BaIr$_{4}$B$_{4}$ (#86) / DFT (PBE) / magnetization M 0.00 μ_B/atom
Li$_{5}$Pd (#194) / DFT (PBE) / formation energy from the elements -0.16 eV atom⁻¹
GdCo2Be2 (I4/mmm) / r2SCAN meta-GGA / atomic volume 13.5 Å^3/atom
Rb$_{2}$MnCl$_{4}$ (#55) / r2SCAN meta-GGA / formation energy from the elements -1.97 eV atom⁻¹
CsAl$_{2}$F$_{7}$ (#123) / HSE06 hybrid DFT / theoretical E$_{gap}$ 8.27 eV
Ba$_{2}$BeAs$_{2}$ (#58) / r2SCAN+rVV10 / magnetization M 0.00 μ_B/atom
LiVO(PO4) (P1) / r2SCAN+U+rVV10 (remark: the magnetic order is undecided) / largest site-resolved magnetic moment 0.74 Bohr magnetons / net magnetization 0.00 T / E(lowest non-FM order) − E(FM) 0.0 meV per magnetic atom
Fe$_{2}$SeS$_{3}$ (#6) / r2SCAN+rVV10 / ρ$_{calc}$ 5.63 g cm⁻³ / formation energy ΔE$_{cp}$ relative to the most competing phases 25 meV atom⁻¹ / atomisation energy per atom 4.12 eV atom⁻¹
GeTe (#186) / r2SCAN+D4 / ρ$_{calc}$ 5.61 g cm⁻³ / formation energy ΔE$_{cp}$ relative to the most competing phases 56 meV atom⁻¹ / D(E$_{F}$) 0.07 per eV per atom [measured: GeTe (rhombohedral, R3m): density = 6.19 g/cm³]
GdO(OH) (P21/m) / r2SCAN meta-GGA / atomic volume 11.6 Å^3/atom
K2Cr3F9 (P1) / r2SCAN+U / largest site-resolved magnetic moment 3.04 Bohr magnetons / net magnetization 0.64 T / E(lowest non-FM order) − E(FM) 8 meV per magnetic atom
RbAuSe$_{3}$ (#15) / r2SCAN+rVV10 / ρ$_{calc}$ 5.60 g cm⁻³ / atomisation energy per atom 3.01 eV atom⁻¹
Tl$_{2}$HgTe$_{4}$ (#122), non-spin-polarized / r2SCAN+rVV10 / bulk modulus B$_{0}$ 22 GPa
Cs2LiLaF6 (Fm-3m) / r2SCAN0 / theoretical E$_{gap}$ 10.52 eV
MgAlV$_{3}$N$_{5}$ (#156) / r2SCAN meta-GGA / formation energy from the elements -1.27 eV atom⁻¹
LiCaPaF$_{8}$ (#82) / r2SCAN meta-GGA / ρ$_{calc}$ 4.74 g cm⁻³ / formation energy ΔE$_{cp}$ relative to the most competing phases 0 meV atom⁻¹ / atomisation energy per atom 5.50 eV atom⁻¹